Computed values

Ca$_{3}$Cd$_{3}$Ga$_{8}$ (No. 71); DFT-r2SCAN; mean atomic volume 20.6 Å3/atom
ScAuSi (P-6m2); r²SCAN+rVV10; compression modulus 129 GPa